First-principles data

r²SCAN+rVV10 gives K<sub>2</sub>Cu<sub>2</sub>MgCl<sub>6</sub> (space group C2/m) an E(VB) − E(VB−1) of 0.04 eV. r²SCAN+rVV10 predicts that Fr<sub>4</sub>HfTe<sub>4</sub> (space group I-42m) has an E(VB) − E(VB−1) of 0.00 eV. r²SCAN+rVV10 gives K<sub>3</sub>TlBr<sub>4</sub> (space group I4/mmm) an E(VB) − E(VB−1) of 1.41 eV. r2SCAN predicts that K<sub>2</sub>MgSi<sub>3</sub>O<sub>8</sub> (space group P1) has an E(VB) − E(VB−1) of 0.10 eV. r²SCAN+rVV10 gives Sr<sub>3</sub>Sc<sub>2</sub>Bi<sub>4</sub> (space group C2/m) an E(VB) − E(VB−1) of 0.00 eV. r2SCAN predicts that AgMgPO4 (space group I-4) has an E(VB) − E(VB−1) of 0.39 eV. r2SCAN predicts that NaBiCr<sub>2</sub>O<sub>8</sub> (space group I-4m2) has an E(VB) − E(VB−1) of 0.05 eV. r²SCAN+rVV10 predicts that Ru(CO)3(BF4)2·3H2O (space group R-3) has an E(VB) − E(VB−1) of 0.00 eV. r²SCAN+rVV10 predicts that K<sub>2</sub>Sn(SH)<sub>6</sub> (space group R-3) has an E(VB) − E(VB−1) of 0.00 eV. r²SCAN+rVV10 predicts that C13H10FNO (space group P-1) has an E(VB) − E(VB−1) of 0.01 eV. r2SCAN predicts that LiLuW<sub>2</sub>O<sub>8</sub> (space group P2/c) has an E(VB) − E(VB−1) of 0.00 eV. r2SCAN gives alpha-B<sub>2</sub>O<sub>3</sub> an E(VB) − E(VB−1) of 0.00 eV. r2SCAN predicts that SrAl2O4 (space group Pnma) has an E(VB) − E(VB−1) of 0.06 eV. r2SCAN gives CsLiN<sub>2</sub>H<sub>4</sub>S<sub>2</sub>O<sub>6</sub> (space group P-1) an E(VB) − E(VB−1) of 0.00 eV. r2SCAN gives Mg<sub>2</sub>SnS<sub>4</sub> (space group P4<sub>1</sub>22) an E(VB) − E(VB−1) of 0.00 eV. r2SCAN gives Rb3AuH6 (space group I4/mmm) an E(VB) − E(VB−1) of 0.33 eV. r²SCAN+rVV10 predicts that Al<sub>2</sub>SnSe<sub>4</sub> (space group Cccm) has an E(VB) − E(VB−1) of 0.30 eV. r2SCAN predicts that NaLiNb<sub>2</sub>O<sub>4</sub> (space group P-3m1) has an E(VB) − E(VB−1) of 0.20 eV. r²SCAN+rVV10 predicts that Na<sub>3</sub>AgBr<sub>4</sub> (space group Pm-3m) has an E(VB) − E(VB−1) of 0.00 eV. r²SCAN+rVV10 predicts that RaSr<sub>3</sub>Cl<sub>8</sub> (space group I4/mmm) has an E(VB) − E(VB−1) of 0.00 eV. r2SCAN predicts that YScN<sub>2</sub> (space group R-3m) has an E(VB) − E(VB−1) of 0.02 eV. r²SCAN+rVV10 gives Rb2AgAu3I8 (space group C2/c) an E(VB) − E(VB−1) of 0.05 eV. r²SCAN+rVV10 gives NH4La(C2O4)2 (space group P21/c) an E(VB) − E(VB−1) of 0.00 eV. r2SCAN gives La2N2S (space group C2/c) an E(VB) − E(VB−1) of 0.15 eV.